Computed values

harmonic transition-state theory on optB88-vdW//rev-vdW-DF2 run on reaction of adsorbed Si3H8 with adsorbed I to give adsorbed SiH3SiH2SiH2 and HI on the Si-terminated hexagonal MoSi2(10-11) surface (remark: the same calculation in rev-vdW-DF2 missed its lab check on barriers; a bond is so stretched that an adsorbate may be little more than its pieces; the surface itself rearranges; the barrier may be too low, as DFT didn't follow the whole path) finished: log₁₀(k_−1/s⁻¹), reverse step, per site with θ = 1 for each reacting adsorbate, T = 300 °C = 6.6
harmonic transition-state theory on RPBE//rev-vdW-DF2 run on SiH2Cl2* scission to SiH2Cl* + Cl* on Si-terminated NbSi2 (10-12) precovered by 9.1 Cl nm⁻², A = 1.53 nm² (remark: the surface itself rearranges; the layer rearranges into a higher form than its reference, and a lower one may exist; an adsorbed state may be short-lived; the layer has a lower arrangement that the search missed; counts from the reactant's rearranged layer; the top may be too high, as its layer is in a higher form than the reactant's; the search may have missed a lower arrangement of the layer; may include a further rebuilding of the surface; only an estimate, as no saddle converged) finished: log₁₀(k_−1/s⁻¹), reverse step, per site with θ = 1 for each reacting adsorbate, T = 300 °C = -7.1
harmonic transition-state theory on rev-vdW-DF2 run on reaction Ru(CH3)Cp(CO)2* + O* → Ru(cyclo[CCHCHCHCH])(CH3)(CO)2* + OH* on Ru(0001) (remark: this method missed its lab check on barriers; a ligand is bound by another atom than usual; an adsorbate's ring lies on the surface, and has nearly left its metal) finished: log₁₀(k_−1/s⁻¹), reverse step, per site with θ = 1 for each reacting adsorbate, T = 300 °C = -4.7
harmonic transition-state theory on RPBE//rev-vdW-DF2 run on decomposition of AlH(CH3)2* to AlH(CH3)* + CH3* on the (110) face of RhAl terminated by both aluminum and rhodium and carrying 15.8 Al adatoms per square nanometer, A = 1.01 nm² (remark: the surface itself rearranges; an adsorbed state may be short-lived) finished: log₁₀(k_−1/s⁻¹), reverse step, per site with θ = 1 for each reacting adsorbate, T = 300 °C = 9.6